r²SCAN ΔSCF predicts that the nearest metal to an H on metal at an O vacancy holding one H (charge -1; with two electrons trapped on metals) in In-Ga-Zn oxide (amorphous, 10:1:1 metal atomic ratio) (remark: not checked against measurements; a learned potential made the glass; most sites may ionize in a larger cell; some sites include a lasting rearrangement of the glass; most sites are probably less stable than at charge +1) has a scatter (1σ) of the core-level In 3d binding-energy shift (over 7 sites where that is In) of 0.13 eV.

LC-ωPBE-D3(BJ)/SMD//B3LYP-D4 gives the aqueous cleavage of the Si-N bond of Si(OH)3-NH2 (a cluster model of silicon nitride) by H3PO4 (1 further explicit water, etchant at 1 mol/L, associative path) (remark: this method missed its lab check) a Gibbs energy of the reactant complex relative to the separated reactants (25 °C) of -17.2 kJ/mol, a Gibbs energy of the first transition state relative to the separated reactants (Si-O forms, 25 °C) of -5.2 kJ/mol, a Gibbs energy of the intermediate relative to the separated reactants (adduct, 25 °C) of -41.8 kJ/mol, a Gibbs energy of the second transition state relative to the separated reactants (Si-N breaks and H transfer, 25 °C) of -12.0 kJ/mol and a Gibbs energy of the product complex relative to the separated reactants (25 °C) of -79.5 kJ/mol.

optB88-vdW//rev-vdW-DF2 predicts that the reaction of surface-bound Mo(NH)Br₂ with one hydrogen adatom that leaves Mo(NH)Br and HBr adsorbed on the Mo/N-terminated (001) face of beta-phase Mo₂N (remark: the same calculation in rev-vdW-DF2 missed its lab check; close to its periodic image, so may depend on the cell's size; probably too high; no saddle, and the path may rise further) has an energy of the proposed path's top above the separately adsorbed reactants of 2.13 eV.

r²SCAN gives a Ga atom (with a share of the trapped electrons; neighbours O at 1.83, 1.90 and 1.95 Å; nearest metal Ga at 2.38 Å; 2.29 Å from the defect) at an O vacancy holding one H (charge -1; as H on metal; the missing O was bonded to 3 Ga; nearest metals Ga at 1.8 Å, Ga at 1.9 Å, Ga at 2.3 Å, Zn at 3.1 Å and Zn at 3.2 Å) in gallium zinc oxide (amorphous, 1 Ga per 1 Zn) (remark: such values missed their lab check; a learned potential made the glass; metals trap two of the electrons, and in HSE06 such forms are almost never as stable as charge +1) a quadrupole coupling C_Q of ⁷¹Ga of 28.9 MHz and a field-gradient asymmetry η of 0.42.

ωB97M-V//r²SCAN+rVV10 predicts that the reaction Al* + 3 F* + 3 HCl(g) → Al vacancy + AlCl3(g) + 3 HF(g) at a top Al atom (originally bonded to 4 F and 2 O) on AlOF in the amorphous phase (rebuilt surface geometry, in-plane cell area 1.39 nm²) (remark: r2SCAN+rVV10 missed its lab check on which materials etch; one site of one small amorphous model) has an overall reaction energy per atom removed of 6.05 eV.

B3LYP-D4/C-PCM predicts that the 1st TS for Si-Sn cleavage with HF₂⁻(aq) as the etching species and the Si(OH)₃-SnH₃ cluster standing in for SiGeSn (3 further explicit waters, etchant at 1 mol/L, associative path; at this point: Si-F forms) has a Si-Sn distance (bond to the leaving group) of 2.573 Å, a magnitude of the imaginary frequency of 104 cm-1, a Si-F distance (forming bond) of 2.108 Å and an angle between the forming bond and the bond to the leaving group of 80 degrees.

r²SCAN+rVV10 gives the reaction C6H6N* + H2 → aniline + H* at a full inhibitor layer of aniline (bound by aniline + OH* → C6H6N* + H2O; 4.2 per nm²) on amorphous HfO₂ with 6.7 OH per 100 Å² of surface (in-plane cell area 1.19 nm²) (remark: this method missed its lab check on layers' densities and losses; a lower path may exist; one patch of a glass that a learned potential made) an activation barrier (from the adsorbed state) of 1.05 eV and a transition-state energy (relative to the separated reactants) of 0.98 eV.

r²SCAN gives monoclinic Ga₂O₃ (β phase, C2/m) with a substitutional Zr density of 9.5×10²⁰/cm³ (2.5% of the Ga lattice sites) (periodic neutral impurity centers, 6 O in the first coordination shell, pristine r2SCAN lattice vectors, non-SOC calculation) (remark: the same calculation in HSE06 missed its lab check) a rise of the absorption edge (undoped host with as many electrons in rigid bands) of 1.048 eV, an optical effective mass (undoped host with as many electrons in rigid bands) of 0.426 m_e and a unscreened plasma energy (undoped host with as many electrons in rigid bands) of 1.76 eV.

PBE0-D3(BJ) gives the gas-phase reaction TiF4(NHMe2) → TiF4 + HNMe2 (remark: not checked against measurements) a bond dissociation enthalpy at 298 K of 87.6 kJ/mol and a reaction entropy at 298 K and 1 bar of 156 J/(mol K).

harmonic transition-state theory on r²SCAN+rVV10//rev-vdW-DF2 gives OOH* → OH* + O* on Ir(111) (remark: the same calculation in rev-vdW-DF2 missed its lab check on barriers; no saddle was found on the path) a log10 of the backward rate constant in s⁻¹ (300 °C, per site at unit coverages) of -10.2.

HSE06 ΔSCF predicts that an O atom (bonded to 2 Si at 1.60 to 1.61 Å with an angle of 142°; 6.7 Å into the amorphous SiO2 from the interface) in a stack of monoclinic HfO2(001) on amorphous SiO2 (remark: atoms' shifts narrowly missed their lab check; one small model of the interface; includes this model's interface dipole) has a core-level O 1s binding-energy shift (relative to the mean line inside the monoclinic HfO2) of 1.77 eV.

RPBE + defect scattering theory predicts that off-center H on the Al site in titanium trialuminide (Al₃Ti) in I4/mmm, tetragonal (Al 4d site, D0_22 structure) (remark: not checked against measurements) has a residual resistivity in the dilute limit (averaged over directions) of 16.8 μΩ cm per at.%.

scalar-relativistic r²SCAN predicts that an isolated pair of neutral Mn and Tl atoms (lowest electronic state found, positive if the Tl end is positive) has a dipole moment (0.7 Å apart) of -1.32 D, a dipole moment (0.8 Å apart) of -1.02 D, a dipole moment (0.9 Å apart) of -0.92 D, a dipole moment (1 Å apart) of -1.29 D, a dipole moment (1.1 Å apart) of 0.76 D and a dipole moment (1.2 Å apart) of 0.05 D.

ωB97M-V/SMD//B3LYP-D4 with no outer waters gives aqueous [MoO2(C3H3O4)2(H2O)] (distorted octahedral, singlet, ligand bound by 3 carboxyl O, protonated at carboxyl O ×2; ligand, in any protonation state: malonate) a lowest Wiberg bond order from Mo to the ligand's carboxyl O of 0.19, a highest Wiberg bond order from Mo to the ligand's carboxyl O of 0.57, a lowest Wiberg bond order from Mo to oxo of 1.81, a highest Wiberg bond order from Mo to oxo of 1.82 and a Wiberg bond order from Mo to water of 0.22.

r²SCAN gives an In atom (bonded to 5 O at 2.06 to 2.23 Å) in amorphous InGaZnO4 of low density (5.24 g/cm³) (defect-free, quenched sample 4) (remark: such values missed their lab check, which had only other elements; a learned potential made the glass) a quadrupole coupling C_Q of ¹¹⁵In of -156 MHz and a field-gradient asymmetry η of 0.80.

ωB97X-D3(BJ) predicts that gaseous WO2Me2⁺ (doublet, cation of: dimethyldioxotungsten) has a Hirshfeld charge on the W atom of 0.96 e, a Hirshfeld charge on each O atom of -0.22 e, a least positive Hirshfeld charge on one methyl ligand of 0.09 e, a most positive Hirshfeld charge on one methyl ligand of 0.39 e, a Hirshfeld spin population on the W atom of 0.17 and a Hirshfeld spin population on each O atom of 0.05.